Calculated properties

CsK3Cl8F4 in I4/mmm, #139 / CAM-B3LYP / calculated E_gap: 7.42 eV